[DFT-r2SCAN] amorphous InGaZnO_x (In/Ga/Zn molar ratio 1/1/4), nearest metal to an H on metal at an O vacancy holding one H (charge +1) (remark: such values missed their lab check; a learned potential made the glass; some sites include a lasting rearrangement of the glass): mean absolute ⁶⁷Zn quadrupolar coupling constant C_Q over 9 sites where that atom is Zn = 19.9 MHz, lower end of the range of ⁶⁷Zn C_Q magnitudes across 9 sites occupied by zinc = 5.8 MHz, ⁶⁷Zn C_Q magnitude (max of 9 Zn sites) = 35.2 MHz, SD (1σ) of abs(C_Q) for ⁶⁷Zn over 9 Zn sites = 8.9 MHz, site-averaged magnitude of the ⁷¹Ga NMR quadrupolar coupling C_Q (8 such Ga sites) = 15.6 MHz, smallest absolute ⁷¹Ga NQCC (C_Q) across 8 sites where that atom is Ga = 5.4 MHz